Mo4S6SeTe in Pm by SevenNet-l3i5+D3(BJ) (machine-learned potential) => average volume per atom 18.5 Å³ per atom
Li2TaNbO6 in R-3 by PET-MAD-S 1.6 (machine-learned potential) => average volume per atom 10.6 Å³ per atom